First-principles data

RPBE//rev-vdW-DF2 gives the reaction RhCp(CO)2* + H* → Rh(CO)2* + CpH* on Rh(111) precovered with 5.1 H per nm² (1.57 nm² of surface per periodic cell) (remark: the clean surface's value is doubtful; only an estimate, as no saddle converged; the clean surface's cell may differ in width) an ETS(covered) − ETS(clean), both relative to the gas phase of 1.87 eV.
RPBE//rev-vdW-DF2 predicts that the reaction Ru(EtCp)(dmpd)* → Ru(cyclo[C(CHCH3)CHCHCHCH])(dmpd)* + H* on Ru(0001) precovered with 0.6 dmpd per nm² (1.59 nm² cell, dmpd: 2,4-dimethylpentadienyl) (remark: it binds differently on the clean surface) has an ETS(covered) − ETS(clean), both relative to the gas phase of 0.37 eV.
rev-vdW-DF2 gives H2O(ad) → OH(ad) + H(ad) on Al/Ni-terminated NiAl(110) precovered with 10.7 × 10¹⁴ O atoms/cm² (0.94 nm² of surface per periodic cell) (remark: this method missed its lab check on clean surfaces' barriers; the barrier may be too high, as the path starts above the reactants' lowest state; the surface itself rearranges) an ETS(covered) − ETS(clean), both relative to the gas phase of -0.10 eV.
r2SCAN+rVV10//rev-vdW-DF2 gives the reaction Mo(N(CH3)2)4* → Mo(N(CH3)2)3* + N(CH3)2* on Mo(110) precovered with 11.4 O per nm² (1.75 nm² of surface per periodic cell) (remark: the same calculation in rev-vdW-DF2 missed its lab check on clean surfaces' barriers; the layer has a lower arrangement that the search missed; the saddle has no imaginary mode on a rigid slab; the layer rearranges into a higher form than its reference, and a lower one may exist; getting through the layer probably has a higher barrier; it binds differently on the clean surface) an ETS(covered) − ETS(clean), both relative to the gas phase of 2.03 eV.